Calculated properties

Q: What does rigid-ion Morse (force field) give for Ca3Sc4O9 (R3) (remark: without LO-TO splitting)?
A: The highest zone-center phonon is 796 cm⁻¹.

Q: What does MACE-MPA-0 (machine-learned potential) give for Sr3Ti2PbO9 (P-3m1) (remark: without LO-TO splitting)?
A: The highest zone-center phonon is 762 cm⁻¹.

Task: estimate the PET-MAD-S 1.6 (machine-learned potential) result for In<sub>3</sub>GaP<sub>3</sub>As (Pm) (remark: without LO-TO splitting).
Answer: highest zone-center phonon 341 cm⁻¹

Task: estimate the HSE06 result for CsKCaBrI<sub>3</sub> (Imm2) (fixed CsRbCaBrI<sub>3</sub> cell) (remark: without LO-TO splitting).
Answer: highest zone-center phonon 203 cm⁻¹